Calculated properties

| compound | case | method | remark | core-level Si 2p binding-energy shift (relative to the mean line inside the Si) [eV] | initial-state part of the Si 2p shift (relative to the mean line inside the Si) [eV] | final-state (screening) part of the Si 2p shift (relative to the mean line inside the Si) [eV] |
|---|---|---|---|---|---|---|
| SiO2/Si(110) stack (structure 2) | Si atom (bonded to 4 Si at 2.35 to 2.36 Å; 9.5 Å into the Si from the interface) in a stack | PBEsol ΔSCF on HSE06 geometries | atoms' shifts narrowly missed their lab check; one small model of the interface; the frozen core made Si's shifts 12% too large in test molecules | 0.01 | 0.01 | 0.00 |